DFT results

## Co$_{2}$NiSi$_{6}$ (No. 12), neutral Ni-site vacancy, 36 atoms per supercell, pure elements as reference
DFT-r2SCAN results
energy of formation: 2.65 eV